Computed values

1. O-terminated TiN(111) with 1 ML O on the sites of the next N layer and H on 1/3 of the O atoms, reaction O-H* + Ru(PhEt)(Et-chd) → O-Ru(PhEt)(Et-chd·H)* (Ru(PhEt)(Et-chd) = (1-ethyl-1,4-cyclohexadiene)(ethylbenzene)ruthenium), 0.93 nm² surface unit cell: RPBE//r²SCAN+rVV10 (remark: r2SCAN+rVV10 missed its lab check on barriers; a higher saddle may lie on the way) ETS relative to the separated reactants 2.29 eV
2. clean W(110) surface, reaction [C4H9S]* + MoO2Cl2 → Cl* + [C4H9S]MoO2Cl at a full inhibitor layer of butanethiol (bound by BuSH → C4H9S* + ½ H2; 6.1 per nm²), less one molecule per cell,, 1.48 nm² surface unit cell: rev-vdW-DF2//r²SCAN+rVV10 (remark: not checked against measurements; the reference layer relaxed to a lower form; the top may be a constrained point on the way into the layer) ETS relative to the separated reactants -0.13 eV
3. bare Cu(111), reaction C4H11O3Si* + H2 → Si(nBu)(OH)3 + H* at a full inhibitor layer of butyltrihydroxysilane (bound by Si(nBu)(OH)3 → SiC4H11O3* + ½ H2; 5.4 per nm²), 1.48 nm² cell: rev-vdW-DF2//r²SCAN+rVV10 (remark: r2SCAN+rVV10 missed its lab check on layers' densities and losses; the reference surface relaxed to a lower form; the saddle may be that of another motion; the top comes before the co-reactant splits) ETS relative to the separated reactants 1.24 eV, largest local barrier along the path, from an on-path minimum 1.09 eV
4. amorphous HfO₂ with 6.7×10¹⁴ OH/cm², reaction [C2H2N3]* + HfCl4 → Cl* + [C2H2N3]HfCl3* at a full inhibitor layer of 1,2,4-triazole (bound by triazole + OH* → C2H2N3* + H2O; 4.2 per nm²), 1.19 nm² surface unit cell: rev-vdW-DF2//r²SCAN+rVV10 (remark: not checked against measurements; from a constrained structure, not a true saddle; one patch of a glass that a learned potential made) ETS relative to the separated reactants -0.83 eV, activation energy from the adsorbed state 0.41 eV
5. clean Ru(0001) surface, reaction Ru(acac)3 → Ru(acac)2* + acac* (Ru(acac)3 = tris(acetylacetonato)ruthenium) at a full inhibitor layer of (dimethylamino)trimethylsilane (bound by SiMe3(NMe2) → SiC5H14N* + ½ H2; 1.9 per nm²), less one molecule per cell,, 1.57 nm² surface unit cell: r²SCAN+rVV10 (remark: not checked against measurements) ETS relative to the separated reactants -0.88 eV, activation energy from the adsorbed state 0.49 eV, shift of the transition-state energy by the inhibitor, inhibited less uninhibited surface, each at its best site 3.12 eV, energy change of reaction from isolated reactants to adsorbed products -2.16 eV
6. amorphous SiO2 with 4.1 OH per nm², reaction O-H* + Cu(dmap)2 → O-Cu(dmap)* + Hdmap (Cu(dmap)2 = bis(1-dimethylamino-2-propoxo)copper) at a full inhibitor layer of (dimethylamino)trimethylsilane (bound by SiMe3(NMe2) + H* → SiC3H9* + C2H7N; 2.8 per nm²), less one molecule per cell,, 1.45 nm² cell: HSE06-D3(BJ)//r²SCAN+rVV10 (remark: not checked against measurements; an unconfirmed saddle; one patch of a glass that a learned potential made; the slab has a lower form) ETS relative to the separated reactants -0.17 eV, activation energy from the adsorbed state 0.95 eV